Calculated properties

InCuMgLa [F-43m] by r2SCAN => formation energy from the elements -0.29 eV atom⁻¹
V4Mn3NaO12 [C2/m] by r²SCAN+U => manganese 3d occupation number per atom 5.0, centre of gravity of the occupied Mn 3d states with respect to the Fermi energy -4.70 eV, vanadium 3d occupation number per atom 3.0, centre of gravity of the occupied V 3d states with respect to the Fermi energy -3.68 eV, oxygen 2p occupation number per atom 5.0, centre of gravity of the occupied O 2p states with respect to the Fermi energy -4.66 eV
SnRhPr [P-62m] by r2SCAN (remark: 4f levels left out) => calculated band-gap energy (incl. SOC) 0.00 eV
ordered Hf0.5Zr2.5Zn2 [P4/mmm] by r2SCAN => average volume per atom 19.3 Å³ per atom
SrRbAs [P4/nmm] by r²SCAN+rVV10 shifted to the HSE06 gap => calculated absorption threshold measured from the band-gap energy 0.57 eV, E_onset (direct absorption, α = 10/μm) 2.50 eV, α_dir(589 nm) 0.98 per μm, ideal solar cell efficiency for a 0.5 μm thick absorber with direct absorption only 13.8 %
Sn3Ga4AgBa2 [P-4m2] by r2SCAN => real part ε_1 of the complex permittivity for 633 nm light -0.38, imaginary part of the relative permittivity at 633 nm 20
Sc4IrPd2 [R-3m] by r2SCAN => elastic constant C11 171 GPa, elastic constant C12 75.6 GPa, elastic constant C13 76.0 GPa, elastic constant C33 145 GPa, elastic constant C44 58.2 GPa, elastic constant C14 14.8 GPa
ordered Mg0.25Cd0.75O [P-43m] by r2SCAN => elastic constant C11 125 GPa, elastic constant C12 105 GPa, elastic constant C44 37.5 GPa